Calculated properties

Within the RPA on a reaction (on r²SCAN's orbitals, with some energies from r²SCAN), β-diniobium carbide (reaction: uptake_O2) (remark: from its rivals and with the correction of another form of a product) is found to have an exothermicity of O2 uptake (RPA) of 8.02 eV per molecule.
Within the RPA on a reaction (on r²SCAN's orbitals, with some energies from r²SCAN), Sb1 Sc2 Sn1 (Cmcm) (reaction: uptake_O2) (remark: from its rivals and with the correction of another form of a product) is found to have an exothermicity of O2 uptake (RPA) of 11.21 eV per molecule.